DFT results

r2SCAN run on Li₆Ti₂CrF₁₈ in P3̄m1 finished: largest atomic spin magnetic moment = 1.960 μB
PBE+U run on FeReO₃F₂ in Cmcm finished: largest atomic spin magnetic moment = 3.730 μB